Computed values

the reaction Al(CH₃)₃* → Al(CH₃)₂* + CH₃* on Al/Ir-terminated IrAl(110) precovered with 2.9 PF₃ per nm² (supercell area of 1.02 nm²) was studied in harmonic transition-state theory on rev-vdW-DF2 (remark: this method missed its lab check on clean surfaces' barriers; a bond is so stretched that an adsorbate may be little more than its pieces; an adsorbed state may be short-lived; no saddle, as the path falls straight to the products), where its log10 of the forward rate constant in s⁻¹ (200 °C) equals 13.0, its log10 of the forward rate constant in s⁻¹ (300 °C) equals 13.1 and its log10 of the forward rate constant in s⁻¹ (400 °C) equals 13.1.
Reacted SiH2(NMe2)2 (split into C4H12N2Si (on Ir) and 2 × H (on Ir)) on bare Ir(111) slab (coverage 0.98 × 10¹⁴ cm⁻²) was studied in r2SCAN on r2SCAN+rVV10 geometries (remark: other products may be lower), where its work function with the adsorbate equals 4.10 eV.
Within r2SCAN+rVV10, the reaction O-InEt2* + H2O → O-InEt(OH)* + C2H6 (co-reactant's ligand exchange; following O-H* + InEt3 → O-InEt2* + C2H6; the grafted In is bonded to one O and one OH of the surface) on hydroxylated (110) face of rutile SnO₂ with 4.7 terminal OH and 4.7 bridging OH per nm² (1.29 nm² supercell) (remark: this method missed its lab check on barriers; a higher saddle may lie on the way; sensitive to the slab's thickness) is found to have an activation barrier (from the adsorbed state) of 0.93 eV, a transition-state energy (relative to the separated reactants) of 0.13 eV and a reverse barrier (from an intermediate) of 1.78 eV.
The (Si_{Ga}–v_{Ga}) defect complex in α-gallium nitride (spin-polarized, total moment 2 μB at charge state 0 and 1 μB at charge state -1) was studied in DD-r2SCAN (remark: the spin is unsure; such barriers missed their lab check, and real ones can be far lower), where its Marcus capture barrier (electron capture at charge 0) equals 0.68 eV and its Marcus capture barrier (hole capture at charge -1) equals 0.55 eV.
Within HSE06 hybrid DFT, the Ga_As substitutional defect near the HfO₂/GaAs(110) interface (5.2 Å into the GaAs from interface 1, the upper (110) face of GaAs against HfO2, at a site bonded to 4 Ga, Fermi level at the VBM of GaAs, against α-Ga and grey As) (remark: one site in one model; a hybrid's energy for a metal is a doubtful reference; not checked against measurements) is found to have a formation energy (charge +1) of 2.56 eV, a formation energy (charge 0) of 2.60 eV, a formation energy (charge -1) of 3.06 eV and a formation energy (charge -2) of 3.70 eV.
The (N_{O}–v_{O}) defect complex in romarchite (tin monoxide) (in the q = -1 charge state) was studied in r2SCAN meta-GGA (remark: such values missed their lab check, which had only other elements), where its initial-state Sn 3d binding-energy shift from the perfect crystal (mean over 2 atoms 1.7 Å from the defect's centre) equals -0.34 eV, its initial-state Sn 3d binding-energy shift from the perfect crystal (mean over 2 atoms 3.1 Å from the defect's centre) equals -0.23 eV and its initial-state Sn 3d binding-energy shift from the perfect crystal (mean over 2 atoms 3.2 Å from the defect's centre) equals -0.36 eV.
A Ga atom (with a share of the trapped electrons; neighbours O at 1.88, 1.89, 2.12 and 2.14 Å; nearest metal In at 2.71 Å; 1.95 Å from the defect) at an O vacancy (charge 0; the missing O was bonded to 2 In and 2 Ga; nearest metals In at 1.9 Å, Ga at 1.9 Å, Ga at 2.4 Å, In at 2.4 Å and In at 3.6 Å) in amorphous In-Ga-Zn oxide (In:Ga:Zn = 2:3:1) was studied in HSE06 ΔSCF on r2SCAN geometries (remark: not checked against measurements; a learned potential made the glass), where its core-level Ga 2p binding-energy shift (relative to its element's mean in the defect-free film) equals -0.29 eV.
Within r2SCAN+rVV10, the reaction O-H* + O-Ti(NEtMe)3* → (O)2Ti(NEtMe)2* + HNEtMe (later ligand exchange; following O-H* + Ti(NEtMe)4 → O-Ti(NEtMe)3* + HNEtMe; the grafted Ti is bonded to one O of the surface) on hydroxylated anatase TiO₂(001), OH_t density = 4.7 nm⁻² (t = terminal) (1.28 nm² supercell) (remark: may be largely strain; the starting surface has a lower form) is found to have a zero-point correction to the reaction energy (to the separated products) of 0.00 eV.
A Ga atom (neighbours O at 1.81, 1.85, 1.98 and 2.30 Å; H at 1.66 Å; nearest metal In at 3.26 Å; 1.66 Å from the defect) at an O vacancy holding one H (charge -1; as H on metal; the missing O was bonded to 2 In, 1 Ga and 1 Zn; nearest metals Zn at 1.8 Å, Ga at 2.0 Å, In at 2.2 Å, In at 2.6 Å and In at 3.3 Å) in amorphous In-Ga-Zn oxide (In:Ga:Zn = 3:2:1) was studied in HSE06 on r2SCAN geometries (remark: such values missed their lab check; a learned potential made the glass; it may ionize in a larger cell; metals trap two of the electrons, and in HSE06 such forms are almost never as stable as charge +1; includes a lasting rearrangement of the glass), where its quadrupole coupling C_Q of ⁷¹Ga equals -22.1 MHz and its field-gradient asymmetry η equals 0.78.
The (Zr_{In}–Oᵢ) defect complex in bixbyite indium oxide (charge -1, C1 symmetry, local vibrational mode: the highest of 5) was studied in r2SCAN meta-GGA (remark: its lab check passed, but had no case like this), where its harmonic wavenumber equals 732 cm-1, its harmonic wavenumber (80-site cell, one k-point) equals 753 cm-1, its harmonic wavenumber (¹⁸O in place of ¹⁶O at the defect's O) equals 720 cm-1 and its harmonic wavenumber (¹⁸O in place of ¹⁶O at an O 2.50 Å from the defect's O) equals 722 cm-1.
the reaction Si2H6* → SiH3SiH2* + H* on Si-terminated MnP-type RhSi(011) (axes b < a < c) precovered with 4.4 CH2CHCH2 per nm² (1.58 nm² cell) was studied in harmonic transition-state theory on RPBE//rev-vdW-DF2 (remark: the barrier may be too high, as the path starts above the reactants' lowest state; the layer rearranges into a higher form than its reference, and a lower one may exist; the saddle is mainly another motion than the bond's breaking), where its log10 of the reaction probability per collision from the gas (300 °C, if the layer doesn't block it) equals -26.1.
Within r2SCAN ΔSCF on r2SCAN+rVV10 geometries, an N atom (in C8H23HfN4; bonded to 2 C and Hf; N-C 1.45 Å, N-Hf 2.03 Å) of reacted Hf(NMe2)4 (split into C8H23HfN4 (on C) and H (on C)) on clean diamond C(100)(2×1), symmetric-dimer reconstruction (coverage 0.99 × 10¹⁴ cm⁻²) (remark: not checked against measurements; other products may be lower) is found to have a core-level N 1s binding-energy shift (relative to N bonded to 2 C and Hf in gaseous Hf(NMe2)4) of 0.39 eV, an initial-state part of the N 1s shift (relative to N bonded to 2 C and Hf in gaseous Hf(NMe2)4) of 1.47 eV and a final-state (screening) part of the N 1s shift (relative to N bonded to 2 C and Hf in gaseous Hf(NMe2)4) of -1.08 eV.
Within r2SCAN with HSE06 band edges, K on In's site in InAl3As4 in P-43m (an ordered alloy, with the pure elements as reservoirs) (remark: not checked against measurements) is found to have a formation energy with Fermi level in mid gap of 2.91 eV and a most stable charge with Fermi level in mid gap of -1 e.
Within r2SCAN ΔSCF on r2SCAN+rVV10 geometries, a C atom (in C2H5S; bonded to 3 H and C) of reacted EtSH (split into C2H5S (on Al) and H (on O)) on bare, unpassivated (1-102) surface of the α polymorph of Al₂O₃ (coverage 0.82 × 10¹⁴ cm⁻²) (remark: its lab check passed, but had no case like this; other products may be lower) is found to have a core-level C 1s binding energy (from the vacuum level of the adsorbate-free surface, calibrated to one measured line) of 290.00 eV.
Within r2SCAN+rVV10, the reaction PH3(g) → PH2* + H* (dissociative adsorption; PH2 goes to the Al atom and H to the N atom) at two top atoms that face each other across a trough (bare Al and bare N) on clean AlN(10-10) (1.23 nm² cell) is found to have a zero-point correction to the activation barrier (from the adsorbed state) of -0.10 eV, a zero-point correction to the transition-state energy (relative to the separated reactants) of -0.01 eV, a zero-point correction to the adsorption energy before reaction of 0.09 eV and a zero-point correction to the reaction energy (from the separated reactants to the product) of 0.09 eV.
Within r2SCAN meta-GGA, an Ir_{Be} center in wurtzite beryllium oxide in P6₃mc is found to have a distance from the Ir atom to its nearest neighbour, O (charge -1) of 1.98 Å, a displacement of the Ir atom from the lattice site (charge -1) of 0.31 Å, a distance from the Ir atom to its nearest neighbour, O (charge -2) of 1.97 Å, a displacement of the Ir atom from the lattice site (charge -2) of 0.63 Å, a distance from the Ir atom to its nearest neighbour, O (charge -3) of 2.00 Å and a displacement of the Ir atom from the lattice site (charge -3) of 0.54 Å.